First-principles data

HSE06 gives GaPO4(100) (I-4) (4.9-Å-thick slab) an electron affinity (EA) of 4.60 eV.
PBEsol predicts that Pb replacing Al in ordered Ga0.75Al0.25As0.75Sb0.25 (Amm2) (1 out of 4) (remark: doubtful) has an energy of substitution of 1.46 eV.